- clean ($\bar{1}$11)-oriented slab of monoclinic HfO$_2$, reaction Hf* + TaCl5(g) → [1 Ta in Hf's place, with 1 Cl adsorbed]* + HfCl4(g) at a top Hf atom (originally bonded to 6 O), surface area of 1.31 nm² per cell: RPBE//r²SCAN+rVV10 (remark: not checked against measurements) reaction energy ΔE of the surface conversion -0.82 eV
- wurtzite AlN, La substituting for Al (LaAl), uncharged defects, concentration 1×10^20 cm^-3: HSE06 (partly with r²SCAN force constants) + T-matrix and Boltzmann transport (remark: the same calculation in r2SCAN missed its lab check; from a small supercell, whose images affect the defect strongly) mean phonon-defect scattering rate τ⁻¹ at a frequency of 2 THz 20 ns⁻¹, mean phonon-defect scattering rate τ⁻¹ at a frequency of 3 THz 680 ns⁻¹, mean phonon-defect scattering rate τ⁻¹ at a frequency of 4 THz 110 ns⁻¹, mean phonon-defect scattering rate τ⁻¹ at a frequency of 6 THz 86 ns⁻¹, mean phonon-defect scattering rate τ⁻¹ at a frequency of 8 THz 120 ns⁻¹, mean phonon-defect scattering rate τ⁻¹ at a frequency of 12 THz 100 ns⁻¹
- Ta$_2$C (No. 164), Ag substituting for Ta (AgTa): DFT (r2SCAN) local magnetic moment on Ag 0.0 Bohr magnetons, V$_{rel}$ 1.3 Å3, shortest Ag-C interatomic distance 2.46 Å, shortest Ag-Ta interatomic distance 2.85 Å
- bare (111) face of copper, reaction Si2Cl6 → Si2Cl5* + Cl*, A = 0.88 nm² per cell: rev-vdW-DF2//r²SCAN+rVV10 (remark: r2SCAN+rVV10 missed its lab check on barriers) E$_{TS}$ relative to the separated reactants 0.26 eV
- surface reaction AlI_ad → Al_ad + I_ad on the Al termination of Al$_3$Ti(110): rev-vdW-DF2 (remark: this method puts whole depositions too far uphill) Δ$_r$E for separately adsorbed species 0.14 eV
- bare rutile SnO2(110), reaction Sn* + SiCl4(g) → [1 Si in Sn's place]* + SnCl4(g) at a top Sn atom (originally bonded to 5 O), 1.29 nm² cell: RPBE//r²SCAN+rVV10 (remark: not checked against measurements; sensitive to the slab's thickness) reaction energy ΔE of the surface conversion -1.10 eV
- isobutene adsorbed on hydroxylated α-Al2O3(0001), with 15.3 bridging OH per nm², undissociated, 0.73 molecules/nm²: r²SCAN+rVV10 E$_{def}$,surf 0.01 eV, deformation energy of the adsorbate 0.00 eV, interaction energy between the distorted adsorbate and distorted surface -0.52 eV, nonlocal correlation contribution to the adsorption energy (dispersion) -0.27 eV
- N_O in the TiN(001)/a-Al$_2$O$_3$/TiN(001) stack with 5.2 excess O per nm², distance to the outermost electrode plane 1.9 Å, interface 1, neighbours: 2 Al, 1 Ti, sheet density 8.6×10¹³ cm⁻²: DFT-PBEsol (remark: one site in one model; not checked against measurements) formation energy with the electron reservoir at the electrode Fermi level and N$_2$ and O$_2$ molecules as the atomic reservoirs 3.74 eV
- gas-phase reaction GeCl3(OPh) → GeCl3 + OPh: ωB97M-V//PBE0-D3(BJ) (remark: not checked against measurements) bond dissociation enthalpy at 298 K 276.6 kJ mol⁻¹, Δ$_r$G (298 K, 1 bar) 221 kJ mol⁻¹, Δ$_r$G (500 K, 1 bar) 180 kJ mol⁻¹, Δ$_r$G (700 K, 1 bar) 140 kJ mol⁻¹
- bare TiN(100), F atom (bonded to Ti of the surface) of the adsorbed product of the step MoF6 → MoF5* + F*, coverage 0.86 per nm²: PBEsol ΔSCF on r²SCAN+rVV10 geometries (remark: its lab check passed, but had no case like this; the program warned about the relaxation's electronic state; may be in another magnetic state; the product may have lower forms) binding energy of the F 1s photoemission line (zero at the Fermi level, calibrated using one measured line) 683.60 eV
- single Mo atom on free-standing ML 1H-WSe$_2$ with one empty Se column: RPBE on r²SCAN+rVV10 geometries (remark: not checked against measurements; assumes that the spin changes freely; leaving the opening costs more) energy barrier for passing through the monolayer from the landing site 2.15 eV
- bare (110) face of tungsten, reaction Hf(MeCp)2Me(OMe) → C14H19HfO* + H* (by C-H scission; Hf(MeCp)2Me(OMe) = methoxo(methyl)bis(methylcyclopentadienyl)hafnium) at a full inhibitor layer of trimethoxy(propyl)silane (bound by Si(nPr)(OMe)3 → SiC5H13O2* + CH2O* + ½ H2; 2.0 per nm²), at a gas pressure of 10 Pa, in a 1.48 nm² simulation cell: transition-state theory on rev-vdW-DF2//r²SCAN+rVV10 (remark: not checked against measurements; a product has no bond to the surface, and might desorb; the reference layer relaxed to a lower form; with estimated vibrations) log10 of the back-reaction rate constant in s⁻¹ at 250 °C 5.0
- tetragonal (P42/nmc) Hf0.5Zr0.5O2 with Sc on 18.8% of the cation sites and compensating vacancies on 4.69% of the O sites, stress-free, one quasi-random Hf13Zr13Sc6O61 cell: DFT-PBEsol (remark: the same calculation in r2SCAN+rVV10 missed its lab check; the polar phase is strongly distorted; a more distorted form of the stress-free polar phase is lower; the tetragonal cell is distorted, and is tetragonal only on average; nearer to cubic than to tetragonal) energy relative to the polar o-phase (Pca2_1) -30.1 meV per formula unit
- Al(CH$_3$CH(CH$_2$)CH$_3$)I* dissociation to AlI* + CH$_3$CH(CH$_2$)CH$_3$* on γ-TiAl(110) (Al-terminated): rev-vdW-DF2 (remark: this method puts whole depositions too far uphill) Δ$_r$E for separately adsorbed species 0.36 eV
- an adlayer of dmap on Ni/Si-terminated NiSi(111), 1.54 nm² cell, dmap: 1-dimethylamino-2-propoxide: r²SCAN+rVV10//rev-vdW-DF2 (remark: not checked against measurements; the surface itself rearranges; a forced packing, past saturation) adlayer formation energy per adsorbate at 5.2 nm⁻², from CH$_4$(g), H$_2$O(g), NH$_3$(g) and H$_2$(g) 5.05 eV
- Cl–Ge(111) (one Ge–Cl bond per top-layer atom), surface Ge atom (bonded to 4 Ge; 2.9 Å below the surface's top heavy atom; one of 9 alike): r²SCAN ΔSCF on r²SCAN+rVV10 geometries (remark: a 3p hole stands in for the 3d one) Ge 3d5/2 core ionization energy (vacuum-level reference, calibrated using one measured peak) 35.36 eV, E$_B$(Ge 3d5/2) − E$_B$(substrate Ge 3d5/2) -0.09 eV, initial-state contribution to the substrate-referenced germanium 3d5/2 binding-energy shift -0.13 eV, final-state relaxation term in BE(Ge 3d5/2) − BE(substrate Ge 3d5/2) 0.04 eV
- the gas-phase dissociation RhH(PF3)2 → RhH(PF3) + PF3: ωB97M-V//ωB97X-D3(BJ) (remark: not checked against measurements) BDE at 0 K 1.45 eV
- the gas-phase dissociative electron attachment e⁻ + GaH2Br → GaHBr⁻ + H: B2GP-PLYP-D3(BJ)//ωB97X-D3(BJ) (remark: not checked against measurements) thermochemical threshold at 0 K 1.23 eV
- breaking of the Si-O bond in a cluster model of SiO$_2$, Si(OSiH$_3$)(OH)$_2$-OSiH$_3$, on reaction with H$_2$PO$_4$⁻ in the aqueous phase, 3 additional explicit water molecules, 1 M etchant, associative mechanism: ωB97M-V/SMD//B3LYP-D4 (remark: this method missed its lab check) reactant-complex free energy at 25 °C, referenced to the free reactants 12.9 kJ mol⁻¹, G$_{rel}$ of the 1st TS (forming Si–O bond, 25 °C, zero at separated reactants) 43.5 kJ mol⁻¹, relative Gibbs energy of the intermediate adduct (25 °C, separated reactants taken as zero) 35.7 kJ mol⁻¹, Gibbs free energy ΔG at 25 °C of the second transition state, in which the Si–O bond breaks and H is transferred, referenced to infinitely separated reactants 56.0 kJ mol⁻¹, relative free energy of the product complex (PC) at 25 °C, with the sum of the isolated reactants set to zero 11.7 kJ mol⁻¹
- AlH(N(CH$_3$)$_2$)(ads) → AlH(ads) + N(CH$_3$)$_2$(ads) on CoAl(110) (Al/Co-terminated): RPBE//rev-vdW-DF2 transition-state energy relative to the adsorbed reactant 1.71 eV
- polar orthorhombic (Pca21) HfO2 with Al on 6.25% of the cation sites and compensating vacancies on 1.56% of the O sites, (001) film at -3% biaxial strain, one quasi-random Hf30Al2O63 cell: DFT (LDA) (remark: not checked against measurements) one third of the trace of the static dielectric tensor at fixed strain 21.5, film k value (static, out-of-plane, fixed strain) 25.3, tr(ε$_∞$)/3 5.09, static dielectric constant along the long a axis at fixed strain 17.9, ε$_{22}$^S (static) 21.3, static dielectric constant parallel to the polarization axis c at constant strain 25.3
- GeCl$_2$Br⁻ + Cl dissociation channel of electron attachment to an isolated GeCl$_3$Br molecule: r²SCAN-D4//ωB97X-D3(BJ) (remark: not checked against measurements) thermochemical threshold at 0 K -0.08 eV
- reaction GeClBr$_2$(g) + e⁻ → GeBr$_2$⁺(g) + Cl⁻(g) + e⁻: PBE0-D3(BJ)//ωB97X-D3(BJ) (remark: not checked against measurements) thermochemical threshold at 0 K 8.14 eV
- a-InGaZnO$_4$, O atom (bonded to 3 Ga; to 3 Ga and 1 Zn without the defect; 1.96 Å from the defect) at an O vacancy (charge +2; the missing O was bonded to 1 In, 1 Ga and 1 Zn; nearest metals Zn at 2.0 Å, Ga at 2.3 Å, In at 2.5 Å, Ga at 3.1 Å and Ga at 3.3 Å): HSE06 on r²SCAN geometries (remark: such values missed their lab check; a learned potential made the glass) oxygen-17 quadrupolar coupling C_Q 3.79 MHz
- wz-GaN:Mg,Si with 16.7% Mg and 16.7% Si as percentages of all cation sites, (0001) film, 0% biaxial strain, one Ga$_{32}$Mg$_8$Si$_8$N$_{48}$ SQS, single-domain: DFT (r2SCAN) (remark: not checked against measurements) C$_{11}$ 341 GPa, C$_{12}$ 126 GPa, C$_{13}$ 96 GPa, C$_{33}$ 356 GPa, C$_{44}$ 95 GPa
- elementary step *AlH(N(CH$_3$)$_3$) → *AlH + *N(CH$_3$)$_3$ on the (111) surface of rhodium: RPBE//rev-vdW-DF2 transition-state energy relative to the adsorbed reactant 1.09 eV
- amorphous Ga-Zn-O with Ga:Zn = 1:5, O atom (bonded to 1 Ga and 2 Zn; 3.94 Å from the defect) at interstitial H (charge +1; as a hydroxyl; nearest metals Zn at 2.4 Å, Zn at 2.6 Å, Zn at 2.6 Å, Zn at 2.6 Å and Zn at 2.7 Å): LAK on r²SCAN geometries (remark: such values missed their lab check; a learned potential made the glass) oxygen-17 quadrupolar coupling C_Q 3.92 MHz
- reaction HfCl$_3$(OSiH$_3$)(g) + e⁻ → HfCl$_2$(OSiH$_3$)(g) + Cl⁻(g): r²SCAN-D4//ωB97X-D3(BJ) (remark: not checked against measurements) thermochemical threshold at 0 K 1.71 eV
- gaseous SiH2Br⁻, singlet, anion of: bromosilyl radical: ωB97X-D3(BJ) Si partial atomic charge (Hirshfeld) -0.28 e, q$_{Hirshfeld}$ per H atom -0.16 e, Br partial atomic charge (Hirshfeld) -0.41 e
- (La,Ge):Hf$_{0.5}$Zr$_{0.5}$O$_2$, tetragonal P42/nmc, 12.5% La plus 6.25% Ge cation-site substitution with compensating vacancies on 3.12% of O sites, stress-free, Hf$_{13}$Zr$_{13}$La$_4$Ge$_2$O$_{62}$ SQS supercell, one configuration: r²SCAN+rVV10 (remark: the tetragonal cell is distorted, and is tetragonal only on average) average Bader charge per La atom 2.16 e, average Bader charge per Hf atom 2.72 e, average Bader charge per Zr atom 2.68 e, average Bader charge per Ge atom 2.48 e, average Bader charge per O atom -1.35 e
- the second transition state in the aqueous cleavage of the Si-N bond of Si(NH2)2F-NHSiH3 (a cluster model of silicon nitride) by HF2⁻, 2 further explicit waters, etchant at 1 mol/L, associative path; at this point: 2 H transfers: B3LYP-D4/C-PCM Si–N(leaving group) distance 1.744 Å, abs(ν$_{imag}$) 380 1/cm
- wurtzite ZnO (P63mc), vacancy of O next to a vacancy of Zn, in its lowest form at each charge: hybrid DFT (HSE06) (remark: not checked against measurements) hydrostatic strain-induced shift in formation energy for charge state q = +2 at ΔV/V = -1.5%, with E$_F$ at the valence band maximum 201 meV, hydrostatic strain-induced shift in formation energy for charge state q = +2 at ΔV/V = +1.5%, with E$_F$ at the valence band maximum -221 meV, change in defect formation energy at +2% biaxial strain in the (001) plane for charge state +2, with the Fermi level at the VBM -460 meV, formation enthalpy change of the defect in charge state +2 with uniaxial loading along [100] to -1% strain, preferred orientation, Fermi energy at the valence-band edge 82 meV, formation enthalpy change of the defect in charge state +2 with uniaxial loading along [100] to +1% strain, preferred orientation, Fermi energy at the valence-band edge -30 meV